DFT results

a-InGaZnO₄ at a low density of 5.53 g/cm³, Zn atom (bonded to 3 O and 1 H; to 4 O without the defect; 1.74 Å from the defect) at interstitial H (charge -1; as H on metal; nearest metals Zn at 1.6 Å, Zn at 1.7 Å, In at 2.3 Å, Ga at 3.3 Å and Zn at 3.5 Å)
functional: r2SCAN
remark: not checked against measurements; a learned potential made the glass; usually not the lowest form at this charge; without the cell's charged background, about 0.2 eV higher per unit of positive charge; with the core hole its sign may differ
initial-state contribution to the Zn 1s binding energy shift from the average over Zn atoms in the defect-free film: 0.11 eV
initial-state zinc 1s core-electron binding energy minus that of the same atom without the defect: 0.13 eV

α-cristobalite SiO₂(101) with 4.9 Q³ silanols/nm², O atom (in a molecule with no bond to the surface; bonded to H and C; accepting 2 H bonds from O, donating an H bond to O) of intact adsorbed BuOH, 0.61 nm⁻² coverage
functional: r2SCAN+rVV10
r(O-H): 0.98 Å
r(O-C): 1.44 Å
min. accepted H-bond length (H···A, donor O): 1.73 Å
r(H···O) as hydrogen-bond donor: 1.86 Å
height relative to the topmost heavy atom of the surface before adsorption: 1.0 Å